Computed values

compound & space group & system & functional & remark & result \\
\hline
a-TiSi$_2$O$_6$ & - & one N2 molecule, at one cell's bottleneck, in a ring of 3 Ti, 3 Si and 6 O atoms, centred 2.08 Å from the nearest atom of the undisturbed glass, closest contact N to O 2.59 Å & rev-vdW-DF2 on r²SCAN+rVV10 geometries & not checked against measurements; a learned potential made the glass & activation energy of permeability (peak of the lowest-barrier path across the glass, gas-phase reference) 1.30 eV; E$_a$ for diffusion (highest transition state on the easiest route through the glass vs. the most stable site) 1.58 eV \\
amorphous indium zinc oxide with an atomic In:Zn ratio of 1:2 & - & Zn atom (bonded to 4 O; 3.40 Å from the defect) at interstitial H (charge -1; as a hydroxyl; nearest metals Zn at 2.2 Å, In at 2.5 Å, Zn at 2.5 Å, Zn at 2.6 Å and Zn at 2.7 Å) & LAK on r²SCAN geometries & such values missed their lab check; a learned potential made the glass; it may ionize in a larger cell; metals trap two of the electrons, and in HSE06 such forms are almost never as stable as charge +1; includes a lasting rearrangement of the glass & nuclear quadrupole coupling constant C_Q of ⁶⁷Zn 41.2 MHz \\
MgO & Fm-3m & Pt on Mg's site, charge 0, spin 1, about Oh symmetry, nucleus: Mg with 6 O at 2.02 to 2.11 Å, 4.25 Å from the atom with the most spin, mean of 6 alike & PBEsol on HSE06 geometries & - & ²⁵Mg quadrupolar coupling constant C$_Q$ -2.91 MHz; N↑ − N↓ in the atom's Voronoi cell 0.010 electrons \\
low-density a-InGaZnO$_4$ (ρ = 4.75 g/cm³) & - & O atom (neighbours Ga at 1.96 Å (which has 4 O), In at 2.19 Å (5 O), In at 2.21 Å (5 O), In at 2.25 Å (5 O); 2.71 Å from the defect) at an O vacancy (charge +2; the missing O was bonded to 2 In, 1 Ga and 1 Zn; nearest metals Ga at 2.1 Å, In at 2.2 Å, In at 2.7 Å, Zn at 2.9 Å and Ga at 3.1 Å), 1 eV broadening, energy scale calibrated to ZnO's measured peak & r²SCAN with half a core hole & not checked against measurements; a learned potential made the glass; includes a lasting rearrangement of the glass & O K-edge XANES peak height (absolute cross section, peak 1 of 4) 1.44 Mb; O K-edge XAS intensity at the top of peak 2 of 4 (as a cross section) 1.00 Mb; maximum cross-section of the 3rd of 4 peaks in the O K-edge absorption spectrum 0.61 Mb; σ$_{peak}$ (O K-edge, peak 4 of 4) 0.61 Mb \\
the reaction CH3CHCHC* → CH2CHCHC* + H* on Co(0001) & - & - & optB88-vdW//rev-vdW-DF2 & not checked against measurements & reaction energy E$_{rxn}$, non-interacting separate adsorbates -0.22 eV \\
zinc-blende AlP & F-43m & Bi on P's site, with chemical potentials relative to the elements of 0 eV for Bi and 0 eV for P & r²SCAN with HSE06 band edges + a polaron self-interaction correction & not checked against measurements & E$_{form}$ at the VBM (q = +1) 1.90 eV \\
aqueous Zr–N bond scission via acid hydrolysis with H$_3$O⁺ in a Zr(OH)$_3$-NH$_2$ cluster representing the oxidized surface of zirconium nitride & - & 3 further explicit waters, etchant at 1 mol/L, hydrolysis & PBE0-D3(BJ)/SMD//B3LYP-D4 & this method missed its lab check; the metal has fewer neighbors than in many solids, so may react far more easily than its film; the metal may hold too few waters; ωB97M-V's barriers on metals are below measured ones & effective activation Gibbs energy at 25 °C (maximum rise above the lowest preceding minimum, reactants included) 55.6 kJ mol⁻¹; log10(k$_{Eyring}$/s⁻¹) per bond at 25 °C with 1 mol/L etchant 3.1 \\
monoclinic ZrO2 & P21/c & Hf on Zr's site next to interstitial O, charge -1, spin 1/2, about C1 symmetry, nucleus: Zr with 8 O at 2.07 to 2.36 Å, 2.21 Å from the atom with the most spin & DD-PBE0 on HSE06 geometries & this charge is never the stable one; the isotropic part is numerically unsure by about 3 MHz; the isotropic part lacks core polarization & isotropic ⁹¹Zr HFCC 11.8 MHz \\
amorphous indium zinc oxide with an atomic In:Zn ratio of 2:1 & - & O atom (bonded to 1 In and 3 Zn; 3.13 Å from the defect) at an O vacancy (charge 0; the missing O was bonded to 1 In and 3 Zn; nearest metals Zn at 1.9 Å, In at 2.2 Å, Zn at 2.3 Å, Zn at 2.3 Å and In at 3.3 Å) & HSE06 on r²SCAN geometries & such values missed their lab check; a learned potential made the glass; includes a lasting rearrangement of the glass & C_Q (e²qQ/h) of ¹⁷O 2.70 MHz \\
clean m-HfO$_2$(001) & - & Cl atom (bonded to Ta, and to Hf of the surface; Cl-Ta 2.40 Å, Cl-surface Hf 2.85 Å) of intact adsorbed TaCl5, coverage 0.95 per nm² & r²SCAN ΔSCF on r²SCAN+rVV10 geometries & its lab check passed, but had no case like this; the surface is metastable, as it has a lower form; at best metastable, as a reacted form is lower & E$_B$(Cl 2p3/2) (adsorbate-free surface E$_{vac}$ = 0, calibrated to one experimental line) 204.80 eV \\
amorphous Zr$_2$Al$_2$O$_7$ with one added Y atom & - & charge +3, Fermi level at mid-gap, mean over cells' lowest sites & PBEsol on r²SCAN geometries & not checked against measurements; a learned potential made the glass & formation energy in the Y-rich limit (bulk Y reference) -4.45 eV; solution energy relative to an isolated Y atom -9.07 eV \\
monoclinic (P21/c) Hf0.5Zr0.5O2 with Tm on 12.5% of the cation sites and compensating vacancies on 3.12% of the O sites & - & stress-free, one quasi-random Hf14Zr14Tm4O62 cell & r²SCAN+rVV10 & - & crystal density 8.026 g cm⁻³; effective frequency of the polar phonons 338 cm-1 \\
reaction Al(C2H5)3* → Al(C2H5)2* + C2H5* on Al-terminated γ-TiAl(110) precovered with 8.8 CH3 per nm² & - & 1.37 nm² cell & r²SCAN+rVV10//rev-vdW-DF2 & the same calculation in rev-vdW-DF2 missed its lab check on clean surfaces' barriers; the surface itself rearranges; the layer has a lower arrangement that the search missed; the search may have missed a lower arrangement of the layer; may include a further rebuilding of the surface; the layer is metastable; the slab's lower magnetic state isn't used & activation energy (E$_a$) relative to the adsorbed reactant state 1.29 eV \\
α-cristobalite SiO$_2$(101) surface with 4.9 single silanol groups per nm² & - & surface O atom (bonded to Si, and to Y of the adsorbate; 0.3 Å below the adsorbate-free surface's top heavy atom) beside the adsorbed product of the step O-Y(C5H5)2* + O3 → O-Y(C5H5)(C5H5O3)* (earlier: YCp3 binds at O-H and loses Cp as CpH), coverage 0.61 per nm² & HSE06 ΔSCF on r²SCAN+rVV10 geometries & its lab check passed, but had no case like this; the product may have lower forms & E$_B$(O 1s) (adsorbate-free surface E$_{vac}$ = 0, calibrated to one experimental line) 536.05 eV; O 1s binding energy shift relative to the substrate peak -1.90 eV \\
amorphous Ga-Zn oxide (Ga:Zn = 1:2) & - & Zn atom (with a share of the trapped electrons; neighbours O at 1.88 and 2.01 Å; nearest metal Ga at 2.34 Å; 1.53 Å from the defect) at an O vacancy (charge 0; the missing O was bonded to 2 Ga and 1 Zn; nearest metals Zn at 1.5 Å, Ga at 1.9 Å, Ga at 2.4 Å, Ga at 2.9 Å and Zn at 3.2 Å) & r²SCAN ΔSCF & not checked against measurements; a learned potential made the glass; includes a lasting rearrangement of the glass & Zn 2p core-level shift (CLS) from the mean Zn binding energy in the pristine film 0.22 eV \\
reaction Ni(tmeda)Cl2* → NiCl2* + tmeda* on Ni/Si-terminated NiSi(111) precovered with 2.6 Si per nm² & - & 1.54 nm² cell, tmeda: tetramethylethylenediamine & harmonic transition-state theory on RPBE//rev-vdW-DF2 & an adsorbed state may be short-lived; the saddle has no imaginary mode on a rigid slab; the surface itself rearranges; DFT didn't follow the whole path; may be too fast, as any rise to the separated fragments isn't counted; may be bound too weakly, as this method favours another spin; further bonds break past the saddle & log10 of the forward rate constant in s⁻¹ at 200 °C 6.2; log10 of the forward rate constant in s⁻¹ at 300 °C 7.4; log10 of the forward rate constant in s⁻¹ at 400 °C 8.2 \\